orthorhombic ordered Na₀.₈Li₀.₂I(001) surface [Immm], 11.2 Å film by WC → electron affinity 2.13 eV
In2 S1 Se2, point defect Te_Se (site 1 of 2) in a sheet, 1 in 8 by LAK → electron affinity 4.23 eV